Simulation summary

Formula & Space group & System & Functional & Remark & Result \\
\hline
monoclinic ZrV3O8 & C2/m & under uniaxial strain of -2% in the [010] direction & PET-OMat-S (machine-learned potential) & - & E(ε) − E(0) 3.728 meV atom⁻¹; uniaxial stress σ (positive in tension) -5.416 GPa \\
PbSiGe2 & P3m1 & +3% biaxial strain in the (0001) plane, other dimensions held & PBEsol & doubtful & E(ε) − E(0) 17.28 meV atom⁻¹ \\
ferroelectric lithium tantalate & - & (0001)-plane biaxial strain: +2.25%, cell clamped out of plane & PBEsol & - & E(ε) − E(0) 8.050 meV atom⁻¹; average of the two in-plane principal stresses (tension taken as positive) 5.606 GPa \\
orthorhombic Pb3CdSeTe3 & Pmmm & -3.6% axial strain along [010] at fixed cross-section & LDA & doubtful & E(ε) − E(0) 17.84 meV atom⁻¹ \\
tetragonal zinc silicate (Zn2SiO4) & I-42d & (001)-plane biaxial strain: +1.5%, cell clamped out of plane & PBE & - & E(ε) − E(0) 4.254 meV atom⁻¹; average of the two in-plane principal stresses (tension taken as positive) 4.141 GPa \\
tetragonal ordered Sc0.5Ga0.5N & P4/mmm & +0.5% (100) biaxial strain & PBEsol & - & E(ε) − E(0) 0.605 meV atom⁻¹; average of the two in-plane principal stresses (tension taken as positive) 2.315 GPa \\
orthorhombic CoNiSi2 & Pmn2_1 & +3% (100) biaxial strain & GFN1-xTB (tight binding) & - & E(ε) − E(0) 11.88 meV atom⁻¹; average of the two in-plane principal stresses (tension taken as positive) 4.774 GPa \\
tetragonal Cu2MnGaSe4 & I-4 & under uniaxial strain of +1% in the [001] direction & MACE-MPA-0 (machine-learned potential) & - & E(ε) − E(0) 0.217 meV atom⁻¹; uniaxial stress σ (positive in tension) 0.307 GPa \\
Co4Hf4Si7 & I4/mmm & +1% biaxial strain in the (001) plane & SevenNet-0 (machine-learned potential) & - & E(ε) − E(0) 2.768 meV atom⁻¹; average of the two in-plane principal stresses (tension taken as positive) 3.119 GPa \\
orthorhombic ordered Sn0.25Ge0.75O2 & Pmmm & +3% (001) biaxial strain & PBE & - & E(ε) − E(0) 30.49 meV atom⁻¹; average of the two in-plane principal stresses (tension taken as positive) 14.64 GPa \\
orthorhombic Ga2AsCl & Pmn2_1 & -1% (001) biaxial strain & PET-MAD-S 1.6 (machine-learned potential) & - & E(ε) − E(0) 0.814 meV atom⁻¹; average of the two in-plane principal stresses (tension taken as positive) -0.489 GPa \\
MoSTe & R3m & -1.5% biaxial strain in the (0001) plane & LDA & - & E(ε) − E(0) 6.608 meV atom⁻¹; average of the two in-plane principal stresses (tension taken as positive) -3.530 GPa \\
monoclinic Ga5AlAs6 & Cm & +1% (001) biaxial strain & PBE & - & E(ε) − E(0) 1.763 meV atom⁻¹; average of the two in-plane principal stresses (tension taken as positive) 1.188 GPa \\
HfTi3O8 & P-4m2 & +2.25% shear strain between [110] and [001] & PBE & doubtful: the cells may differ in a second way, such as a distortion that only some of them made, so their differences needn't come from the stated change & E(ε) − E(0) 0.541 meV atom⁻¹ \\
rhombohedral Sb2Se2Te & R3m & +3% (0001) biaxial strain & PBE+D3(BJ) & - & E(ε) − E(0) 12.30 meV atom⁻¹; average of the two in-plane principal stresses (tension taken as positive) 2.308 GPa \\
indium arsenide (InAs) & - & (001)-plane biaxial strain: -3%, cell clamped out of plane & HSE06 & doubtful: it includes the strain energy of another functional's geometry & E(ε) − E(0) 28.10 meV atom⁻¹ \\